Simulation summary

crystal & symmetry & system & theory & surface energy [J/m2] \\
\hline
rocksalt ScSe(1 1 1) surface & Fm-3m, no. 225 & outermost layer a half layer of Se, subsurface Sc & DFT (r2SCAN) & 1.0 \\
tetragonal barium silicide (Ba5Si3) & P4/ncc, no. 130 & (1 0 0)-oriented surface, outermost layer Ba, subsurface Ba and Si & DFT (r2SCAN) & 0.6 \\
GdVO4 & I41/a & (001) surface, ending in 2 O over GdV & DFT (r2SCAN) & 0.8 \\
tetragonal sodium neodymium oxide (NaNdO2) & I41/amd, no. 141 & (0 0 1)-oriented surface, outermost layer O, subsurface NaNd & DFT (r2SCAN) & 0.7 \\
antifluorite Mg2Ge & Fm-3m & (110) surface, ending in Mg2Ge over Mg2Ge & DFT (r2SCAN) & 0.9 \\
orthorhombic holmium copper sulfide (HoCuS2) & Pnma, no. 62 & (1 0 1)-oriented surface, outermost layer S, subsurface Cu & DFT (r2SCAN) & 0.6 \\
tetragonal intermetallic ZrTi2Ga4(1 0 1) surface & I4/mmm, no. 139 & outermost layer 2 Ga, subsurface Ti & DFT (r2SCAN) & 1.5 \\
BaAgAuBi2 & P21/m & (010) surface, ending in BaAgAuBi2 over BaAgAuBi2 & r2SCAN+rVV10 & 0.7 \\
β-BaZn2P2(1 0 1) surface & - & outermost layer P, subsurface Zn & DFT (r2SCAN) & 0.7 \\
hexagonal tantalum nitride (TaN) & P-62m, no. 189 & (10-11)-oriented surface, outermost layer N, subsurface Ta & DFT (r2SCAN) & 2.6 \\
cubic Mn3GeC(1 1 0) surface & Pm-3m, no. 221 & outermost layer a half layer of Mn, subsurface MnGeC & DFT (r2SCAN) & 1.6 \\
zavaritskite (BiOF) & - & (0 0 1)-oriented surface, outermost layer F, subsurface Bi & DFT (r2SCAN) & 0.2 \\
triclinic sodium chromium oxide (Na2Cr2O7) & P-1, no. 2 & (0 1 1)-oriented surface, outermost layer a half layer of O, subsurface O, Cr, a half layer of O and Na2CrO3 & DFT (r2SCAN) & 0.3 \\
X1-La2SiO5(1 0 -1) surface & - & outermost layer O, subsurface 2 O & DFT (r2SCAN) & 0.8 \\
tetragonal Sc4SbTe3(1 0 0) surface & I4/mmm, no. 139 & outermost layer Sc4SbTe3, subsurface Sc4SbTe3 & r2SCAN+rVV10 & 0.6 \\
Ba3Sc2O6 & I4/mmm & (103) surface, ending in Ba over 2 O & DFT (r2SCAN) & 1.0 \\
BaSn(PO4)2 & C2/m & (100) surface, ending in O over O & DFT (r2SCAN) & 1.0 \\
triclinic nickel palladium silicide (Ni7PdSi8) & P-1, no. 2 & (-1 1 1)-oriented surface, outermost layer Ni2Si2, subsurface Ni2Si2 and 2 Si & DFT (r2SCAN) & 1.7 \\
orthorhombic intermetallic Cu7Ag(1 1 0) surface & Cmmm, no. 65 & outermost layer a half layer of Ag, subsurface Cu & DFT (r2SCAN) & 1.6 \\
orthorhombic barium yttrium silver selenide (BaYAgSe3) & Cmcm, no. 63 & (0 1 1)-oriented surface, outermost layer Ag, subsurface Se & r2SCAN+rVV10 & 0.6 \\
Ir2Si & Pnma & (100) surface, ending in Ir over Ir & DFT (r2SCAN) & 2.5 \\
rhombohedral hafnium titanium carbide (HfTi2C2) & R-3m, no. 166 & (0001)-oriented surface, outermost layer Ti, subsurface C & DFT (r2SCAN) & 1.8 \\
tetragonal calcium nickel phosphide (CaNi2P2) & I4/mmm, no. 139 & (1 0 1)-oriented surface, outermost layer a half layer of Ca, subsurface Ni & DFT (r2SCAN) & 1.3 \\
tetragonal intermetallic Ce2NiGa10(1 0 1) surface & I4/mmm, no. 139 & outermost layer Ga, subsurface Ga, Ga, Ga and Ce & DFT (r2SCAN) & 1.0 \\
hexagonal yttrium zirconium nickel arsenide (Y5Zr3Ni16As12) & P-62m, no. 189 & (10-10)-oriented surface, outermost layer Ni, subsurface As & DFT (r2SCAN) & 1.5 \\
rhombohedral magnesium boride (MgB) & R-3m, no. 166 & (10-11)-oriented surface, outermost layer Mg, subsurface B & DFT (r2SCAN) & 1.6 \\
alpha-TeO2(1 0 1) surface & - & outermost layer Te, subsurface O & DFT (r2SCAN) & 0.4 \\
rhombohedral HoOF(0001) surface & R-3m, no. 166 & outermost layer F, subsurface Ho & DFT (r2SCAN) & 0.6 \\
triclinic C18H20Cu2I2N2O4S2(1 0 -1) surface & P-1, no. 2 & outermost layer OH (out of O2H), subsurface O (out of O2H) and H & r2SCAN+rVV10 & 0.2 \\
orthorhombic scandium selenide (ScSe5) & Cmcm, no. 63 & (0 1 0)-oriented surface, outermost layer 2 Se, subsurface ScSe & r2SCAN+rVV10 & 0.1 \\
trigonal BiF3(10-11) surface & - & outermost layer F, subsurface a half layer of F, a half layer of F and Bi & DFT (r2SCAN) & 0.4 \\
Sr2RhF8 & C2/m & (110) surface, ending in F over Sr & DFT (r2SCAN) & 0.5 \\